Simulation summary

## wurtzite GaN with Sc on 50% of the cation sites, (0001) film at -2% biaxial strain, one quasi-random Ga24Sc24N48 cell, lowest unconstrained path found for polarization reversal in 48 formula units
HSE06 on r2SCAN+rVV10 geometries results
remark: not checked against measurements
polarization switching barrier: 70.9 meV per formula unit

## Ru(0001)/w-AlN(0001)/Ru(0001) junction in short circuit, 8 cation planes thick, hcp Ru strained to fit the film, abrupt single-domain model, planes counted from the interface that the polarization points away from
r2SCAN+rVV10 results
remark: not checked against measurements
LDOS at EF (cation plane 7): 0.0034 per eV per cation
LDOS at EF (cation plane 8): 0.010 per eV per cation

## complex of one oxygen vacancy and 2 hydrogen atoms near the a-SiO₂/a-InGaZnO₄ interface, a-InGaZnO₄ side of interface 2, d = 0.7 Å
r2SCAN results
remark: one site in one model; the passivant doesn't stay bonded at the defect; its depth differs with its charge; this method missed its lab check
equilibrium O-H bond length, charge state +4: 0.971 Å
harmonic O-H stretch wavenumber, charge state +4: 3651 cm-1
O-H stretch wavenumber with anharmonic correction, charge +4: 3456 cm-1
harmonic O-D bond-stretching wavenumber, charge state q = +4: 2658 cm-1
anharmonic O-deuterium stretching vibrational frequency in the +4 charge state: 2554 cm-1

## one Co atom on free-standing monolayer 1H-MoTe2 with one Mo vacancy, where it lands, in a periodic sheet of 62 atoms
r2SCAN+rVV10 results
highest occupied level relative to vacuum on the atom side: -4.72 eV
absolute LUMO level on the vacuum scale, atom side: -4.38 eV

## H⁺ release from aqueous [Cu(C₃H₄N₂)(H₂O)₃]⁺ yielding dissolved [Cu(C₃H₄N₂)(OH)] plus 2 H₂O, ligand, in any protonation state: pyrazole
LC-ωPBE-D3(BJ)/SMD//B3LYP-D4 with no outer waters and a literature proton hydration energy results
remark: the same calculation in ωB97M-V/SMD missed its lab check; the method's mean absolute error on like measurements is 4.1 log units
−log₁₀ Ka (T = 25 °C): 5.8

## [RuO(H₂O)₅]²⁺(aq) + HF(aq) ⇌ [RuF(OH)(H₂O)₄]²⁺(aq) + H₂O
ωB97M-V/SMD//B3LYP-D4 with 12 explicit outer waters results
remark: not checked against measurements, and ωB97M-V/SMD's mean absolute error on binding constants is 1.8 log units
base-10 logarithm of the equilibrium constant at 25 °C: -1.2
standard Gibbs free energy of reaction at 25 °C: 6.7 kJ mol⁻¹

## gas-phase dissociative electron attachment e⁻ + Si(CH2tBu)Cl3 → SiCl3 + CH2tBu⁻
PBE0-D3(BJ)//ωB97X-D3(BJ) results
remark: not checked against measurements
0 K thermochemical limit for the reaction: 3.73 eV

## the gas-phase dissociative electron attachment e⁻ + C5Me5H → C9H13 (SMILES CC1=C(C)C(C)=C(C)[CH]1) + CH3⁻, parent molecule: pentamethylcyclopentadiene
r2SCAN-D4//ωB97X-D3(BJ) results
remark: not checked against measurements
0 K thermochemical limit for the reaction: 2.61 eV